Computed values

dissociation of Al(acac)(CH₃)* into Al(CH₃)* and acac* on Al/Co-terminated CoAl(110), acac: acetylacetonate
functional: rev-vdW-DF2
remark: this method missed its lab check; the program warned about an electronic state; the saddle has no imaginary mode on a rigid slab; DFT didn't follow the whole path
energy barrier for the surface reaction from the adsorbed initial state: 0.83 eV

wurtzite aluminium nitride, nearest-neighbor V_Al–V_N pair, charge -1, spin 1/2, about Cs symmetry, nucleus: Al with 4 N at 1.87 to 1.93 Å, 5.05 Å from the atom with the most spin, mean of 2 alike
functional: PBEsol on HSE06 geometries
remark: the isotropic part lacks core polarization
²⁷Al Fermi contact coupling A_iso: 7.31 MHz
²⁷Al anisotropic hyperfine constant b (A∥ = a + 2b): 0.80 MHz

amorphous In-Zn oxide (In:Zn = 5:1), In atom (bonded to 5 O; 2.82 Å from the defect) at interstitial H (charge +1; as a hydroxyl; nearest metals In at 2.6 Å, In at 2.7 Å, In at 2.7 Å, In at 2.8 Å and In at 3.0 Å)
functional: r²SCAN
remark: such values missed their lab check, which had only other elements; a learned potential made the glass
¹¹⁵In quadrupolar coupling constant C_Q: -188 MHz
asymmetry parameter of the nuclear quadrupole interaction: 0.18

pair of neutral C and Nb atoms in vacuum, lowest-energy state found, separate α and β spatial orbitals
functional: scalar-relativistic r²SCAN
⟨S**2⟩ at r = 0.9 Å: 3.76
⟨S**2⟩ at r = 1 Å: 0.99
⟨S**2⟩ at r = 1.1 Å: 0.84
⟨S**2⟩ at r = 1.2 Å: 0.82
⟨S**2⟩ at r = 1.3 Å: 0.84
⟨S**2⟩ at r = 1.4 Å: 0.90

Pt adatom on a free-standing 1T-TiS₂ monolayer with a nearest-neighbour S divacancy across the layer, one vacancy in the top and one in the bottom face, adatom at its binding site
functional: r²SCAN+rVV10
atoms-in-molecules (AIM) charge on Pt: -0.77 e
Hirshfeld magnetic moment of Pt: 0.01 μ_B
net spin moment: 1.99 μ_B
shortest Pt–Ti interatomic distance: 2.47 Å

amorphous SiOCN network in which 11% of the atoms are hydrogen (simulation cell Si₄₀O₄₀N₁₈C₁₀H₁₄), one He atom
functional: r²SCAN on r²SCAN+rVV10 geometries
remark: not checked against measurements; the glass is a bond-switching model
activation energy for permeation, from the gas phase to the top of the easiest path through the glass (median of 5 cells): 0.26 eV
median percolation barrier for diffusion through 5 glass cells, each measured from its deepest site: 0.26 eV

reaction TiF4* + SiI3* → TiF3* + SiFI3* on Si-terminated C49-TiSi2(021) (axes a < c < b)
functional: harmonic transition-state theory on rev-vdW-DF2
remark: this method missed its lab check on barriers; the surface itself rearranges; an adsorbate has partly split; further bonds break past the saddle
log10 k_fwd (s⁻¹ per site, unit coverages) at 200 °C: 7.8
log10 k_fwd (s⁻¹ per site, unit coverages) at 300 °C: 8.5
log10 k_fwd (s⁻¹ per site, unit coverages) at 400 °C: 9.0

W (wolfram) in Im3̄m, (100) equi-biaxial tensile straining with free Poisson relaxation perpendicular to the plane
functional: r²SCAN
energy relative to the unstrained crystal at 9.5% in-plane biaxial strain: 428.8 meV atom⁻¹
energy relative to the unstrained crystal at 10% in-plane biaxial strain: 462.9 meV atom⁻¹

2×1-reconstructed Si(100) with both atoms of each dimer terminated by one H apiece, MoO2Br2 adsorbed, slab cell with a surface area of 1.18 nm²
functional: r²SCAN+rVV10
remark: not checked against measurements
molecular adsorption energy, E(surface + molecule) − E(surface) − E(molecule): -0.46 eV

diamond (carbon), point defect Si_C
functional: r²SCAN with HSE06 band edges
only stable charge state: 0.00 e

amorphous phase of In-Ga-Zn-O with 1:2:1 cation stoichiometry, Ga atom (neighbours O at 1.80, 1.85, 1.85 and 1.93 Å; nearest metal In at 2.92 Å; 2.48 Å from the defect) at an O vacancy (charge +2; the missing O was bonded to 1 In and 2 Ga; nearest metals Ga at 2.1 Å, In at 2.4 Å, Ga at 2.5 Å, Ga at 3.2 Å and Ga at 3.4 Å)
functional: LAK on r²SCAN geometries
remark: such values missed their lab check; a learned potential made the glass
quadrupole interaction constant C_Q of the ⁷¹Ga nucleus: 22.9 MHz
asymmetry parameter of the nuclear quadrupole interaction: 0.59

a CuInP2S6-type monolayer of CuInP2Se6 in its polar form, the polar form is taken with its dipole pointing up, doped by two symmetric gates, carriers at 300 K, atoms held fixed
functional: PBEsol with spin-orbit coupling
remark: not checked against measurements; rough if the carriers fill a light pocket
Fermi energy minus valence-band-edge energy at a sheet hole density of 10×10¹³ cm⁻²: -216 meV
Fermi energy minus valence-band-edge energy at a sheet hole density of 3×10¹³ cm⁻²: -119 meV
Fermi energy minus valence-band-edge energy at a sheet hole density of 1×10¹³ cm⁻²: -52 meV
EF − E_CBM at an electron doping of 1×10¹³ cm⁻²: 144 meV
EF − E_CBM at an electron doping of 3×10¹³ cm⁻²: 361 meV